1. gas-phase dissociative ionization e⁻ + InMe2(CH2Ph) → InMe2⁺ + CH2Ph + 2 e⁻: PBE0-D3(BJ)//ωB97X-D3(BJ) (remark: not checked against measurements) thermochemical threshold Eth(0 K) 7.94 eV
2. the gas-phase dissociative electron attachment e⁻ + CH2FCH2 → C2H3F + H⁻, parent molecule: 2-fluoroethyl radical: B2GP-PLYP-D3(BJ)//ωB97X-D3(BJ) (remark: not checked against measurements) thermochemical threshold Eth(0 K) 0.86 eV
3. gas-phase ion-pair formation e⁻ + SiH(OMe)3 → Si(OMe)3⁺ + H⁻ + e⁻: ωB97M-V//ωB97X-D3(BJ) (remark: not checked against measurements) thermochemical threshold Eth(0 K) 9.36 eV
4. the gas-phase dissociative electron attachment e⁻ + BBr → B + Br⁻: r²SCAN-D4//ωB97X-D3(BJ) (remark: not checked against measurements) thermochemical threshold Eth(0 K) 1.12 eV
5. gas-phase dissociative electron attachment e⁻ + RuCp(allyl) → RuCp + allyl⁻: r²SCAN-D4//ωB97X-D3(BJ) (remark: not checked against measurements) thermochemical threshold Eth(0 K) 3.52 eV
6. gas-phase dissociative electron attachment e⁻ + Ta(NtBu)(NEtMe) → Ta(NEtMe)⁻ + NtBu: PBE0-D3(BJ)//ωB97X-D3(BJ) (remark: not checked against measurements) thermochemical threshold Eth(0 K) 5.55 eV
7. gas-phase dissociative electron attachment e⁻ + TiCp(NMe2)3 → Ti(NMe2)3 + Cp⁻: B2GP-PLYP-D3(BJ)//ωB97X-D3(BJ) (remark: not checked against measurements) thermochemical threshold Eth(0 K) 1.92 eV
8. Cl⁻ production by DEA to gas-phase InHCl2 with InHCl as the neutral fragment: PBE0-D3(BJ)//ωB97X-D3(BJ) (remark: not checked against measurements) thermochemical threshold Eth(0 K) 0.34 eV
9. gas-phase dissociative ionization e⁻ + GeH3Me → GeH3⁺ + CH3 + 2 e⁻: PBE0-D3(BJ)//ωB97X-D3(BJ) (remark: not checked against measurements) thermochemical threshold Eth(0 K) 11.25 eV
10. gas-phase dissociative electron attachment e⁻ + CH3C≡CH → CH3CC + H⁻, parent molecule: propyne: CCSD(T)//ωB97X-D3(BJ) (remark: not checked against measurements) thermochemical threshold Eth(0 K) 4.97 eV
11. gas-phase ion-pair formation e⁻ + GeH2Et2 → GeHEt2⁺ + H⁻ + e⁻: PBE0-D3(BJ)//ωB97X-D3(BJ) (remark: not checked against measurements) thermochemical threshold Eth(0 K) 9.42 eV
12. reaction ZrCl2(NH2)2(g) + e⁻ → ZrCl(NH2)2⁺(g) + Cl(g) + 2e⁻: B2GP-PLYP-D3(BJ)//ωB97X-D3(BJ) (remark: not checked against measurements) thermochemical threshold Eth(0 K) 11.54 eV
13. the gas-phase ion-pair formation e⁻ + RhOI → RhI⁺ + O⁻ + e⁻: B2GP-PLYP-D3(BJ)//ωB97X-D3(BJ) (remark: not checked against measurements; includes a large, rough spin-orbit shift; a ground state's spin is unsure) thermochemical threshold Eth(0 K) 10.95 eV
14. gas-phase dissociative electron attachment e⁻ + i-C3F7OCH3 → CF3CF(O)CF3⁻ + CH3, parent molecule: heptafluoroisopropyl methyl ether: r²SCAN-D4//ωB97X-D3(BJ) (remark: not checked against measurements) thermochemical threshold Eth(0 K) -0.83 eV
15. the gas-phase ion-pair formation e⁻ + MeCHO → CH2CHO⁺ (rearranged) + H⁻ + e⁻, parent molecule: acetaldehyde: B2GP-PLYP-D3(BJ)//ωB97X-D3(BJ) (remark: not checked against measurements) thermochemical threshold Eth(0 K) 12.58 eV
16. gas-phase dissociative electron attachment e⁻ + TiF4(NHMe2) → TiF3(NHMe2) + F⁻: r²SCAN-D4//ωB97X-D3(BJ) (remark: not checked against measurements) thermochemical threshold Eth(0 K) 2.62 eV
17. electron-induced loss of a singly charged chlorine cation from gas-phase ZrCl3(NCO) leaving neutral ZrCl2(NCO) and 2 free electrons: PBE0-D3(BJ)//ωB97X-D3(BJ) (remark: not checked against measurements) thermochemical threshold Eth(0 K) 17.89 eV
18. the gas-phase dissociative electron attachment e⁻ + BMeI2 → BI2 + CH3⁻: r²SCAN-D4//ωB97X-D3(BJ) (remark: not checked against measurements) thermochemical threshold Eth(0 K) 4.14 eV
19. electron-induced loss of a singly charged fluorine cation from gas-phase CH2FCF3 leaving neutral CF3CH2 and 2 free electrons, parent molecule: 1,1,1,2-tetrafluoroethane: ωB97M-V//ωB97X-D3(BJ) thermochemical threshold Eth(0 K) 22.15 eV
20. gas-phase dissociative electron attachment e⁻ + PO(OMe)2 → PO(OMe)⁻ + OCH3: PBE0-D3(BJ)//ωB97X-D3(BJ) (remark: not checked against measurements) thermochemical threshold Eth(0 K) 1.50 eV
21. F⁻ formation from gaseous SF2Cl by electron-induced ion-pair dissociation, leaving SFCl⁺: ωB97M-V//ωB97X-D3(BJ) (remark: not checked against measurements) thermochemical threshold Eth(0 K) 8.41 eV
22. gas-phase dissociative attachment (e + RuH(CO)2 → CO + RuH(CO)⁻): ωB97M-V//ωB97X-D3(BJ) (remark: not checked against measurements; a ground state's spin is unsure) thermochemical threshold Eth(0 K) 0.53 eV
23. gas-phase dissociative electron attachment e⁻ + ZrPhCl3 → ZrPhCl2 + Cl⁻: r²SCAN-D4//ωB97X-D3(BJ) (remark: not checked against measurements) thermochemical threshold Eth(0 K) 1.55 eV
24. electron-induced loss of a singly charged fluorine cation from gas-phase AsF2Cl leaving neutral AsFCl and 2 free electrons: ωB97M-V//ωB97X-D3(BJ) (remark: not checked against measurements) thermochemical threshold Eth(0 K) 22.16 eV